Within vdW-DF-cx, ordered NiSe<sub>0.5</sub>S<sub>0.5</sub> in P-6m2, hexagonal (uniaxially strained by +3% along [1-100], zero transverse strain) is found to have a density of states within about 0.2 eV of the Fermi level of 0.679 states/eV per atom and a mean Fermi velocity of 3.507 10⁵ m/s.

Mg<sub>3</sub>CO in Cmme, orthorhombic (pressurized to 16 GPa) was studied in MACE-MPA-0 (machine-learned potential), where its volume equals 12.1 Å³ per atom.